DFT results

formula  space group  system  functional  largest local spin magnetic moment μ_spin [μB]
TlNiGaF6  P312  (11-20) surface, 7.8 Å film  HSE06  1.800